Simulation summary

formula, symmetry, system, functional, remark, result
VSiSb, P4/nmm, -, MVS, -, electronic DOS in a window of about ±0.2 eV centered on the Fermi energy 0.224 states/eV per atom
In3Se4, R-3m, "sheet, 1 layer", r2SCAN-L, -, electronic DOS in a window of about ±0.2 eV centered on the Fermi energy 0.172 states/eV per atom
Y2Al3Si2(100) slab, C2/m, 5.0 Å film, HISS, doubtful, electronic DOS in a window of about ±0.2 eV centered on the Fermi energy 0.347 states/eV per atom
ordered Hf1.5Zr0.5Pd(110) slab, P4mm, 6.9 Å film, PBEsol, -, electronic DOS in a window of about ±0.2 eV centered on the Fermi energy 1.244 states/eV per atom
Ir3Co, Imm2, -, HSE06, -, electronic DOS in a window of about ±0.2 eV centered on the Fermi energy 0.425 states/eV per atom; spin polarisation of the electronic states near the Fermi level -2.98 %; largest on-site spin moment 2.409 Bohr magnetons
C40 TaSi2(11-20) slab, -, 5.6 Å film, r²SCAN, -, electronic DOS in a window of about ±0.2 eV centered on the Fermi energy 0.520 states/eV per atom
HfTaCN, P3m1, -, r2SCAN+D3(BJ), -, electronic DOS in a window of about ±0.2 eV centered on the Fermi energy 0.183 states/eV per atom; average v_F 4.971 10⁵ m/s
Ir2Ni, I4/mmm, "(001) surface, 10.8 Å film", r²SCAN, -, electronic DOS in a window of about ±0.2 eV centered on the Fermi energy 1.442 states/eV per atom
BaSr8Ca4(100) slab, I4/m, 14.8 Å film, r2SCAN+SOC, -, electronic DOS in a window of about ±0.2 eV centered on the Fermi energy 1.319 states/eV per atom
Ba2PtAl2, R-3m, -, HSE06, -, electronic DOS in a window of about ±0.2 eV centered on the Fermi energy 0.940 states/eV per atom
YHfSb, -, "slab model of the (100) surface, about 8 Å thick (on the ordered crystal's own axes)", HSE06, -, electronic DOS in a window of about ±0.2 eV centered on the Fermi energy 0.874 states/eV per atom
MgLaNi2As2(10-10) slab, P-3m1, 10.7 Å film, LDA, -, electronic DOS in a window of about ±0.2 eV centered on the Fermi energy 0.578 states/eV per atom
Ta4Mo, -, "slab model of the (001) surface, about 8 Å thick ({100} on the underlying cubic axes)", LDA (VWN), -, electronic DOS in a window of about ±0.2 eV centered on the Fermi energy 0.967 states/eV per atom
padmaite (PdBiSe), -, "(001) face, 9.6 Å film", r²SCAN, -, electronic DOS in a window of about ±0.2 eV centered on the Fermi energy 0.466 states/eV per atom
BaPdAgZn, -, "slab model of the (11-20) surface, about 9 Å thick, with Cu for the outermost Ag", mBEEF, -, electronic DOS in a window of about ±0.2 eV centered on the Fermi energy 0.356 states/eV per atom
ordered Hf0.5Ti1.5Mn, P4/mmm, -, HSE06, -, electronic DOS in a window of about ±0.2 eV centered on the Fermi energy 0.658 states/eV per atom